* BiSb3O9 [P21/m]: r²SCAN mean atomic volume 12.7 A^3/atom
* La2YCu2 [P4/mbm]: r²SCAN mean atomic volume 26.1 A^3/atom